{"formula": "HfTiO4", "sg": "C2/m", "case": "(100) surface, 5.1 Å film", "xc": "DFT-PBE", "electron affinity [eV]": 3.3}
{"formula": "InGa2Al2Sb5", "sg": "Cm", "case": "neutral Sb-on-Ga antisite (site 1 of 2), 30-atom cell", "xc": "DFT (LDA)", "computed HOMO-LUMO gap [eV]": 0.000}